DFT results

europium indium silicide (EuIn2Si2) [P4mm], uniaxially strained by +2.4% along [001], zero transverse strain by PBEsol => maximum spin magnetic moment on a single atom 6.578 μB, total energy per atom referenced to zero strain 2.555 meV/atom, uniaxial stress (tension positive) 1.415 GPa
C2HfSi [P3m1] by PBE (remark: doubtful: it includes the strain energy of another functional's geometry) => enthalpy of formation -0.16 eV/atom